Simulation summary

Compound  Case  Method  Remark  Result
Si vacancy near the SiO2/Si0.75Ge0.25(110) interface (Si0.75Ge0.25 strained to Si)  0.8 Å into the Si0.75Ge0.25 from interface 1, at a site bonded to 1 O + 3 Si  HSE  one site in one model  net spin moment (charge state +1) 1 μB; shortest distance across the vacancy, O-Si (charge state +1) 1.63 Å; largest Hirshfeld spin of one atom, on Si (charge state +1) 0.55 μB
one P atom on free-standing monolayer h-BN with a four-atom hole (one N and its three neighbours) whose 6 rim atoms are replaced by O  where it lands  HSE06-D3(BJ) on r2SCAN+rVV10 geometries  -  net spin moment 3 μB; calculated gap between the filled and empty levels at Γ (in a periodic sheet of 68 atoms) 3.81 eV
interstitial oxygen near the interface between amorphous ZrO2 and the underlying amorphous SiO2  0.6 Å into the amorphous ZrO2 from interface 1, bonded to 2 O at charge +2, bonded to 2 Si + 1 Zr at charge -2  HSE  one site in one model; the defect moves or rebonds away from this site  net spin moment (charge state 0) 0.00 μB; length of the O atom's shortest bond, to Si (charge state 0) 1.601 Å; intrinsic atomic orbital (IAO) charge of the O atom (charge state 0) -0.84 e
regular C-C bond with added H and OH near the interface of SiO2 on the polar faces of 4H-SiC (model 4)  1.1 Å into the 4H-SiC from interface 1, the Si face, (0001), of 4H-SiC against SiO2  HSE  one site in one model; the defect moves or rebonds away from this site  net spin moment (charge state +2) 0.00 μB
near-interfacial V_O in an amorphous Y2O3/SiO2 bilayer, both layers amorphous  0.2 Å into the amorphous SiO2 from interface 1, at a site bonded to 2 Si + 1 Y  HSE  one site in one model  net spin moment (charge state +2) 0.00 μB; shortest distance across the vacancy, Si-Y (charge state +2) 3.75 Å
an O vacancy near the interface of amorphous SiO2 on β-Ga2O3(010)  3.1 Å into the amorphous SiO2 from interface 1, at a site bonded to 2 Si  HSE  one site in one model  net spin moment (charge state 0) 0.00 μB; shortest distance across the vacancy, Si-Si (charge state 0) 2.36 Å
V_Si near the Al2O3/Si(001) interface  4.6 Å into the Si from interface 1, the upper (001) face of Si against Al2O3, at a site bonded to 4 Si  HSE  one site in one model  net spin moment (charge state +1) 1 μB; shortest distance across the vacancy, Si-Si (charge state +1) 2.76 Å; largest Hirshfeld spin of one atom, on Si (charge state +1) 0.47 μB
selenium substituting for silicon with added hydrogen close to the interface between SiO2 and Si(001)  3.7 Å into the Si from interface 1  HSE  one site in one model  net spin moment (charge state 0) 1 μB; largest Hirshfeld spin of one atom, on Si (charge state 0) 0.21 μB
an O vacancy with added N near the interface of amorphous Al2O3 on amorphous InGaZn4O7  6.4 Å into the amorphous InGaZn4O7 from interface 1  HSE  one site in one model  net spin moment (charge state +4) 1 μB; length of the N atom's shortest bond, to O (charge state +4) 1.320 Å; intrinsic atomic orbital (IAO) charge of the N atom (charge state +4) -0.02 e; largest Hirshfeld spin of one atom, on N (charge state +4) 0.57 μB
O vacancy near the interface of amorphous Al2O3 on single-layer WSe2  1.7 Å into the amorphous Al2O3 from interface 1, at a site bonded to 3 Al  HSE06+D3(BJ)  one site in one model  net spin moment (charge state +1) 1 μB; shortest distance across the vacancy, Al-Al (charge state +1) 3.01 Å; largest Hirshfeld spin of one atom, on Al (charge state +1) 0.30 μB
Sc adatom on free-standing monolayer 2H-MoTe2  -  HSE  the same atoms are lower as another defect; such sites, shapes and spins missed their lab check  net spin moment (charge +2) 1 μB; distance from the Sc atom to its nearest neighbour, Te (charge +2) 2.80 Å; height of the Sc atom above the sheet's outer atomic plane (charge +2) 1.83 Å; Bader charge of the Sc atom (charge +2) 1.39 e; net spin moment (charge +1) 2 μB; distance from the Sc atom to its nearest neighbour, Te (charge +1) 2.81 Å
an O vacancy near the interface of amorphous La2O3 on amorphous HfO2  1.5 Å into the amorphous La2O3 from interface 2, at a site bonded to 1 Hf + 2 La  HSE  one site in one model  net spin moment (charge state 0) 0.00 μB; shortest distance across the vacancy, Hf-La (charge state 0) 3.76 Å